First-principles data

When ThCs$_2$Br$_6$ (Fm$\bar{3}$m, #225) (on the lattice of Cs2ThI6) is calculated with HSE, the m$_e$* is 0.45 m₀.
We ran PET-OMat-S (machine-learned potential) on FePdSrSb$_2$ (F222, #22) and found that its isotropic shear modulus μ (Hill approximation) is 23.54 GPa, its Hill-averaged Young's modulus is 60.64 GPa, its maximum zone-centre vibrational frequency of the computational cell is 190.6 cm^-1, its Poisson's ratio from the Hill-averaged bulk and shear moduli is 0.288, its longitudinal wave speed c$_L$ in a polycrystal is 3.368 km/s and its polycrystalline transverse sound velocity is 1.839 km/s.